First-principles data

With RPBE, we obtain for a 6-atom Ru cluster on TiN(111), with a full layer of NH in the places of the next N (lowest form found, unreacted with the surface) (remark: the same calculation in r2SCAN+rVV10 missed its lab check; the intact adatom is only metastable; rests on an intact structure that is metastable against reacting with the surface; an idealized termination) an Eb = [n E_adatom/slab − E_cluster/slab − (n − 1) E_slab]/n of 1.03 eV and a detachment energy of one atom to an isolated adatom of 2.12 eV.
With r2SCAN+rVV10, we obtain for the etch step (*NH)2(*O)SiF + CH3F(g) → (*NH)2SiF2 + *OCH3 (CH3F breaking the Si-O back bond; NH in place of two of the site's O neighbours) on α-cristobalite SiO2 cut along the (101) plane and hydroxylated to 4.9 Q³ Si–OH groups per nm² (1.63 nm² surface cell) a post-reaction outward dipole of the simulation cell minus that of the pre-reaction surface (any gas-phase product excluded) of 0.10 e Å.
With PBE0-D3(BJ)/SMD//B3LYP-D4, we obtain for the aqueous cleavage of the Si-Si bond of SiF3-SiH2CH3 (a cluster model of carbon-doped silicon) by F⁻ (3 additional explicit water molecules, 1 M etchant, associative mechanism) (remark: this method missed its lab check; no saddle was found, so a constrained structure stands in for it) a G(TS1) − G(separated reactants) for Si–F formation at 25 °C of 34.0 kJ/mol.
Calculations on substitutional arsenic next to substitutional platinum in diamond cubic elemental silicon (M_tot = 1 μ_B at q = 0, M_tot = 2 μ_B at q = -1) with r²SCAN (remark: the spin is unsure; one charge would lose its carrier to a band; such values missed their lab check) yield a reorganization energy in charge state 0, from the optimized geometry of charge state -1 of 0.08 eV, a S (q = 0, from the q = -1 geometry) of 4.0, an effective vibrational quantum ħΩ at charge 0 along the generalized coordinate Q between charge states 0 and -1 of 21 meV, a reorganization energy in charge state -1, from the optimized geometry of charge state 0 of 0.10 eV, a S (q = -1, from the q = 0 geometry) of 4.8 and an effective vibrational quantum ħΩ at charge -1 along the generalized coordinate Q between charge states 0 and -1 of 20 meV.
Calculations on O diffusion toward the bulk at the Si-terminated (111) surface of C54 TiSi2 (axes a < b < c, the most weakly bound atom of an adsorbed layer of 4.4 O atoms/nm² (3 per cell), with the others left on the surface, from its most stable site up to 2.15 Å deep to that 2.15 to 4.3 Å deep) with RPBE on rescaled rev-vdW-DF2 geometries (remark: not checked against measurements; the clean surface is partly reconstructed; metastable, as a structure with a displaced host atom lies lower; not the effective barrier, as the route passes a lower minimum that would trap the atom) yield a transition-state energy relative to the initial state, excluding zero-point energy of 1.32 eV.
With PBEsol on HSE06 geometries, we obtain for a nitrogen atom occupying an oxygen lattice site next to a silicon atom occupying a hafnium lattice site in ordered Hf0.5Zr0.5O2 (Pc, no. 7) (polar orthorhombic phase, Hf and Zr in alternate (001) planes, charge +2, spin 1/2, on the O site with 2 Hf and 2 Zr at a mean 2.19 Å, about C1 symmetry, nucleus: Zr with 6 O at 2.00 to 2.17 Å and 1 N at 2.39 Å, 2.39 Å from the atom with the most spin) (remark: the isotropic part lacks core polarization) an axial hyperfine parameter b of ⁹¹Zr (defined by A∥ = a + 2b) of 0.31 MHz.
Calculations on an O atom (bonded to C, and to Hf of the surface) of intact adsorbed CF3COOH on fluorinated monoclinic HfO2(-111), with 18.3 F per nm² (coverage 0.76 per nm²) with HSE06 ΔSCF on r2SCAN+rVV10 geometries (remark: its lab check passed, but had no case like this; the surface is metastable, as it has a lower form; a bond of the surface opens) yield an O 1s binding energy (referenced to the vacuum level of the adsorbate-free surface, calibrated to one measured line) of 539.94 eV and an O 1s binding energy shift relative to the substrate peak of 1.99 eV.
Calculations on the reaction Si2Cl6* → 2 SiCl3* on Si-terminated Mo3Si(110) precovered with 5.9 Br per nm² (1.35 nm² cell) with harmonic transition-state theory on optB88-vdW//rev-vdW-DF2 (remark: the same calculation in rev-vdW-DF2 missed its lab check on clean surfaces' barriers; the layer rearranges into a higher form than its reference, and a lower one may exist; a lower path may have been missed; may be too fast, as any rise to the separated fragments isn't counted; further bonds break past the saddle) yield a 200 °C forward rate constant, log10(k/s⁻¹) of -12.7, a 300 °C forward rate constant, log10(k/s⁻¹) of -8.4, a 400 °C forward rate constant, log10(k/s⁻¹) of -5.3 and a common logarithm of the reaction probability per surface collision from the gas phase at 300 °C, layer blocking not included of -20.7.